{"compound": "reaction AlH2(Cp)* → AlH(Cp)* + H* on Al/Co-terminated CoAl(110)", "method": "rev-vdW-DF2", "remark": "this method puts whole depositions too far uphill", "reaction energy relative to isolated adsorbed species, without coadsorbate interactions [eV]": -0.08}
{"compound": "Sc-doped wurtzite GaN with Sc on 41.7% of cation sites, filling adjacent (0001) planes one after another", "system": "Ga28Sc20N48 cell relaxed to zero stress, P reversal in 48 f.u., lowest-energy path obtained with no constraints imposed", "method": "PBEsol", "remark": "not checked against measurements", "switching barrier E_b [meV per formula unit]": 67.0}
{"compound": "amorphous In-Ga-Zn oxide (In:Ga:Zn = 1:1:2)", "system": "O atom (neighbours Ga at 1.85 Å (which has 4 O), Zn at 1.98 Å (3 O), Zn at 2.01 Å (4 O), Zn at 2.29 Å (4 O); 2.66 Å from the defect) at an O vacancy holding one H (charge -1; as H on metal; the missing O was bonded to 1 In and 2 Zn; nearest metals Zn at 1.6 Å, Zn at 1.9 Å, In at 2.0 Å, Zn at 3.0 Å and Zn at 3.1 Å)", "method": "HSE06 ΔSCF on r2SCAN geometries", "remark": "not checked against measurements; a learned potential made the glass; it may ionize in a larger cell; metals trap two of the electrons, and in HSE06 such forms are almost never as stable as charge +1; without the cell's charged background, about 0.2 eV higher per unit of positive charge", "O 1s core-level binding energy shift relative to the O average in the defect-free film [eV]": -0.09}
{"compound": "reaction Nb(CH3O)5(g) + 2 SiH4(g) → NbSi2(s) + 5 CO(g) + 23/2 H2(g)", "method": "r2SCAN+rVV10//rev-vdW-DF2", "remark": "this method missed its lab check, putting depositions too far uphill", "ΔE_elec of reaction [eV]": 10.36, "reaction free energy ΔG(T = 200 °C, p_i = 1 bar for each gas) [eV]": 0.32, "reaction free energy ΔG(T = 300 °C, p_i = 1 bar for each gas) [eV]": -1.36, "reaction free energy ΔG(T = 400 °C, p_i = 1 bar for each gas) [eV]": -3.06}
{"compound": "amorphous In-Ga-Zn oxide (In:Ga:Zn = 4:2:3)", "system": "In atom (neighbours O at 2.08, 2.13, 2.15, 2.24 and 2.26 Å; nearest metal Zn at 3.05 Å; 5.62 Å from the defect) at an O vacancy (charge +1; the missing O was bonded to 2 In and 2 Zn; nearest metals In at 2.0 Å, Zn at 2.2 Å, Zn at 2.6 Å, In at 3.2 Å and In at 3.5 Å)", "method": "LAK on r2SCAN geometries", "remark": "a learned potential made the glass; it may ionize in a larger cell; this form is never the stable one in HSE06", "s-projected atomic spin population (PAW sphere) [electrons]": 0.011, "p component of the local spin magnetization in the PAW sphere [electrons]": 0.006, "spin-up minus spin-down d occupation in the atom's PAW sphere [electrons]": 0.004}
{"compound": "gas-phase reaction Ni(PF3)2 → Ni(PF3) + PF3", "method": "a collision-limit estimate on ωB97M-V//PBE0-D3(BJ)", "remark": "not checked against measurements", "maximum possible log10 k∞ at 200 °C, k∞ in s⁻¹": 1.5, "maximum possible log10 k∞ at 300 °C, k∞ in s⁻¹": 4.4, "maximum possible log10 k∞ at 400 °C, k∞ in s⁻¹": 6.4}
{"compound": "gas-phase reaction WO2Cl2 + H2 → WO2HCl + HCl", "method": "ωB97M-V//PBE0-D3(BJ)", "remark": "not checked against measurements", "enthalpy of activation at 298 K (one step, relative to separated reactants) [kJ mol⁻¹]": 147.4, "Δ‡G (one step, 298 K, 1 bar, from separated reactants) [kJ mol⁻¹]": 181, "Δ‡G (one step, 500 K, 1 bar, from separated reactants) [kJ mol⁻¹]": 205, "Δ‡G (one step, 700 K, 1 bar, from separated reactants) [kJ mol⁻¹]": 230}
{"compound": "CH3CH2CH2* → CH3CH2CH* + H* on Ru(10-11)", "method": "r2SCAN+rVV10//rev-vdW-DF2", "remark": "the same calculation in rev-vdW-DF2 missed its lab check", "activation energy (E_a) relative to the adsorbed reactant state [eV]": 0.45}